Calculated properties

At the PET-OMat-S (machine-learned potential) level, HfSiC2 (space group P63mc) shows an energy of formation of -0.1 eV per atom.
According to WC, NbTaN2 (space group P-6m2) (remark: doubtful: it includes the strain energy of another functional's geometry) has an energy of formation of -1.3 eV per atom.
At the PBE level, Heusler MnNi₂Ge (space group Fm3̄m, cubic) shows an energy of formation of -0.2 eV per atom.
At the SevenNet-l3i5 (machine-learned potential) level, alpha-ZrSi (space group Pnma, orthorhombic) shows an energy of formation of -0.9 eV per atom. Experiment gives ZrSi (Pnma) a formation enthalpy of -37 kcal/mol (FeB type, 298 K).
At the r²SCAN level, NaAgO (space group I4/mmm) (started as I4/mmm) shows an energy of formation of -0.9 eV per atom.
At the rSCAN level, ordered AlP₀.₅As₀.₅ (space group R3m, rhombohedral) shows an energy of formation of -0.7 eV per atom.
At the PBE level, Sr2TiZrO6 (space group P4/mmm) shows an energy of formation of -3.2 eV per atom.
According to LDA, Ni₄CoSi₁₀ (space group Immm, orthorhombic) (remark: doubtful: it includes the strain energy of another functional's geometry) has an energy of formation of -0.5 eV per atom.
At the SevenNet-l3i5+D3(BJ) (machine-learned potential) level, Hf2ZrSiO8 (space group I-4m2) shows an energy of formation of -3.2 eV per atom.
According to PBE+D3, ordered Sn₀.₈Ge₀.₂Se₂ (space group P3̄m1, trigonal) (remark: doubtful: it includes the strain energy of another functional's geometry) has an energy of formation of -0.3 eV per atom.
At the MACE-MPA-0+D3(BJ) (machine-learned potential) level, bridgmanite (MgSiO₃) (space group Pnma, orthorhombic) shows an energy of formation of -2.9 eV per atom. Experimentally, it has a formation enthalpy of -1445.1 kJ/mol (perovskite, 298.15 K).
According to LDA, SnTaS₂Se₂ (space group P3m1, trigonal) (remark: doubtful: it includes the strain energy of another functional's geometry) has an energy of formation of -0.6 eV per atom.
According to PBE, Nb₂W₂GeSi₇ (space group Pm, monoclinic) has an energy of formation of -0.4 eV per atom.
According to PBEsol, Na₃InO₂ (space group Pmmm, orthorhombic) has an energy of formation of -0.9 eV per atom.
At the PBE level, Ti₂ZrHfSe₈ (space group Pmm2, orthorhombic) (remark: doubtful: it includes the strain energy of another functional's geometry) shows an energy of formation of -1.0 eV per atom.
At the PBE level, GaIn₅P₆ (space group P4̄m2, tetragonal) shows an energy of formation of -0.3 eV per atom.